First-principles data

- ZrNb3C4 in R-3m: DFT-PBEsol volume per atom 11.4 Å^3/atom
- rhombohedral LiMnS2 in R-3m, rhombohedral: MACE-MPA-0 (machine-learned potential) (remark: not the ground state; without LO-TO splitting) highest-frequency Γ mode without LO–TO splitting 284 cm⁻¹
- tetragonal IrCoCdSi in P4mm, tetragonal: DFT-r2SCAN magnetization M 0.20 μB/atom
- CuAlSnO4 in Imma, neutral Sn-on-Cu antisite, 28-atom cell, from the pure elements: SevenNet-l3i5 (machine-learned potential) (remark: doubtful: it relaxed to a cell whose proportions differ from the given one's by over 8%) formation energy 1.53 eV
- trigonal ordered CaZnS1.5Se0.5 in P3m1, trigonal, (11-20) surface, 6.3 Å thick film: CHGNet 0.3.0 (machine-learned potential) specific surface energy 0.31 J/m^2
- wurtzite AlN in P63mc, hexagonal, neutral aluminum vacancy defect, cell size N_atoms = 48: DFT-r2SCAN average displacement of first-nearest-neighbor atoms away from the defect site 0.189 Å, largest atomic shift in the host crystal 0.190 Å
- W2Ni in I4/mmm, (001) surface, 8.3 Å film: RPBE specific surface energy 3.02 J/m^2
- rhombohedral BiSbSeTe2 in R3m, rhombohedral: SevenNet-l3i5+D3(BJ) (machine-learned potential) bulk modulus 43 GPa
- HfSSe in P3m1: PBE0@PBE calculated electronic band gap 2.00 eV
- tetragonal ZrGeSb in P4/nmm, tetragonal: MACE-MPA-0 (machine-learned potential) E_f -0.61 eV atom⁻¹
- orthorhombic Lu2Sc3N5 in Immm, orthorhombic: DFT-PBE length of lattice vector a 3.255 Å, unit-cell parameter b 4.608 Å, c-axis lattice parameter 16.27 Å, mass density 7.549 g/cm3, average nearest-neighbor distance 2.280 Å, shortest interatomic distance 2.250 Å
- In2GaSeS3 in P3m1, Sb substituting for In (6-fold site), 1 in 8: PET-OMat-S (machine-learned potential) (remark: doubtful: it includes the strain energy of another functional's geometry) ΔE_sub 1.03 eV
- α-CdSO4, (100) surface, 9.9 Å thick film: DFT-PBE average nearest-neighbor distance 1.622 Å, vertical distance between the film's topmost and bottommost nuclei 8.919 Å, shortest interatomic distance 1.484 Å
- InLiO, (110) film, about 9 Å thick (on the ordered crystal's own axes), with Au for the outermost In: DFT-PBE calculated electronic band gap 0.00 eV
- orthorhombic Si2CN4 in Aea2, orthorhombic: DFT-PBE calculated maximum gap around the Fermi energy 4.398 eV, calculated ε(lowest unoccupied) − ε(highest occupied) 4.398 eV
- B2 YRh in Pm-3m, cubic, (110) surface, 7.2 Å thick film: DFT-PBEsol average nearest-neighbor distance 2.863 Å, vertical distance between the film's topmost and bottommost nuclei 4.897 Å, shortest interatomic distance 2.787 Å
- monoclinic KNiS2 in C2/c, monoclinic, (001) surface, 7.6 Å thick film: AM05 specific surface energy 0.56 J/m^2
- BN in P-6m2: rev-vdW-DF2 bulk modulus 140 GPa [experiment: BN (4-coordinate): bulk modulus 369 GPa]
- monoclinic ordered NiP0.5As0.5 in C2/m, monoclinic, neutral nickel vacancy defect (next to 2 As, 2 Ni and 4 P), 32-atom simulation cell, with respect to the elemental phases: DFT-PBEsol formation energy 1.03 eV
- rhombohedral YSc4N5 in R-3m, rhombohedral, nitrogen-site oxygen (site 2 of 3), substitution level 1/15: DFT-PBE length of lattice vector a 3.243 Å, c-axis lattice parameter 39.77 Å, doped-site bond distance d_avg, averaged over the 6 nearest neighbours 2.326 Å, per-atom volume change ΔV/V_0 -0.294 %
- tetragonal ordered Cd0.5Hg0.5Te in P4/mmm, tetragonal: DFT-PBE (remark: doubtful: it includes the strain energy of another functional's geometry) ΔH_mix relative to CdTe (Fm-3m) and HgTe (Fm-3m) 0.152 meV/atom
- rhombohedral Na5CuSb2 in R-3m, rhombohedral: DFT-PBEsol electron effective mass 0.47 m_0
- orthorhombic Mn2SO3 in Pmc21, orthorhombic: DFT-PBEsol maximum site-projected spin moment 2.815 Bohr magnetons, ΔH_mix relative to MnO2 (Pnma) and MnS2 (Pnma) 97.94 meV/atom
- Co3NiSi8 in Pm-3m, Ga substituting for Si, 1 in 16: DFT-r2SCAN mean density of states in a window of roughly ±0.4 eV centred on E_F 0.303 states/eV per atom